We ran PBEsol ΔSCF on r2SCAN+rVV10 geometries on an O atom (bonded to C and Ti; one of 2 alike) of intact adsorbed Ti(OMe)4 on clean Cu(111) (adsorbed at an areal density of 1.14/nm²) (remark: not checked against measurements; the hole is probably overscreened in this small cell; a charge-transfer final state, so the main line may lie higher) and found that its core-level O 1s binding-energy shift (relative to O bonded to C and Ti in gaseous Ti(OMe)4, after adding the adsorbate-free surface's work function) is -0.34 eV.
We ran r²SCAN on ruthenium monosilicide [Pm$\bar{3}$m] (under uniaxial strain perpendicular to (111), in-plane lattice parameters fixed) (remark: past the first instability in r2SCAN) and found that its relative change in volume ΔV/V$_{0}$ under 45% tensile strain is 45.0 %, its relative change in volume ΔV/V$_{0}$ under 48% tensile strain is 48.0 %, its relative change in volume ΔV/V$_{0}$ under 51% tensile strain is 51.0 %, its relative change in volume ΔV/V$_{0}$ under 54% tensile strain is 54.0 %, its relative change in volume ΔV/V$_{0}$ under 57% tensile strain is 57.0 % and its relative change in volume ΔV/V$_{0}$ under 60% tensile strain is 60.0 %.
We ran HSE06 on r2SCAN geometries on an O atom (bonded to 2 In, 1 Ga and 1 Zn; 3.96 Å from the defect) at an O vacancy (charge 0; the missing O was bonded to 1 In and 2 Ga; nearest metals In at 1.5 Å, Ga at 1.6 Å, Ga at 2.4 Å, Zn at 2.7 Å and In at 3.4 Å) in amorphous indium gallium zinc oxide with an atomic ratio of In:Ga:Zn = 3:1:1 (remark: such values missed their lab check; a learned potential made the glass; the sign means little, as η is near 1) and found that its ¹⁷O QCC (C_Q) is -2.89 MHz.
We ran HSE06 on free-standing single layer of 1T-ZrSe$_{2}$ with one adsorbed nitrogen atom (remark: the same atoms are lower as another defect; such sites, shapes and spins missed their lab check) and found that its net magnetic moment from spin at q = +1 is 0.0 μ_B, its d(N–Se) to the nearest neighbour at q = +1 is 1.90 Å, its z(N) − z(outer atomic plane), charge state q = +1 is 0.34 Å, its Bader charge of the N atom in charge state +1 is -1.12 e, its net magnetic moment from spin at q = 0 is 1 μ_B and its d(N–Se) to the nearest neighbour at q = 0 is 1.81 Å.
We ran binary-encounter-Bethe (BEB) theory on G0W0 levels//ωB97X-D3(BJ) on gaseous TiEtCl3 (name: trichloro(ethyl)titanium) (remark: not checked against measurements) and found that its total electron-impact ionization cross section at 100 eV is 18.9 Å², its total electron-impact ionization cross section at 200 eV is 14.8 Å², its total electron-impact ionization cross section at 500 eV is 8.58 Å² and its total electron-impact ionization cross section at 1000 eV is 5.17 Å².
We ran r2SCAN with a full core hole on an O atom (neighbours Ga at 1.81 Å (which has 4 O), Zn at 2.05 Å (4 O), In at 2.16 Å (6 O)) in amorphous In-Ga-Zn oxide (In:Ga:Zn = 2:1:3) (defect-free, quenched sample 5, 1 eV broadening, energy scale calibrated to ZnO's measured peak) (remark: not checked against measurements; a learned potential made the glass) and found that its O K-edge XAS peak cross-section (1st of 2 peaks) is 0.96 Mb and its σ$_{abs}$ at O K-edge peak 2 of 2 is 1.01 Mb.
When a pair made of substitutional C on the O site and substitutional As on the Si site in α-quartz silicon(IV) oxide [P3$_{2}$21] (total magnetic moment 0 μB for q = -1 and 1 μB for q = -2, metastable configuration at q = -1) is calculated with r²SCAN (remark: it has rearranged away from the named sites; one charge is never the lowest (negative U); the pair isn't bound at some charges; such values missed their lab check), the structural relaxation energy of the q = -1 state from the atomic positions of the q = -2 state is 2.02 eV, the S$_{HR}$ in charge state -1, from the geometry of charge state -2 is 71, the effective phonon energy at charge -1, -1/-2 configuration coordinate is 25 meV, the effective phonon energy at charge -2, -1/-2 configuration coordinate is 27 meV and the emission linewidth at 0 K for hole capture by the -2 charge state is 0.59 eV.
When H interstitial near the GeO$_{2}$–Ge(001) interface (0.3 Å into the amorphous GeO2 from interface 2, bonded to 1 O at charge +1, bonded to 1 O at charge -1, Fermi level at the VBM of Ge, against H2 molecules) is calculated with r²SCAN (remark: one site in one model; not checked against measurements), the formation energy, charge state +1 is 0.19 eV.